Computed values

## Cd3AlGa2Sb3Te3 (Cm)
r2SCANh results
remark: doubtful: it includes the strain energy of another functional's geometry
energy relative to the composition-weighted average of CdAlSbTe and CdGaSbTe in their R3m forms: 0.166 meV per atom